Computed values

c-BN, vacancy–Be complex (VN–BeB), charge +1, spin 1/2, about C3v symmetry, nucleus: B with 4 N at 1.55 to 1.61 Å, 2.4 Å from the atom with the most spin, mean of 3 alike by PBEsol on HSE06 geometries => isotropic hyperfine parameter a for ¹¹B 3.84 MHz, dipolar hyperfine coupling T of ¹¹B (A∥ = a_iso + 2T) 0.83 MHz, ¹¹B quadrupolar coupling constant CQ 0.68 MHz, N↑ − N↓ in the atom's Voronoi cell 0.006 electrons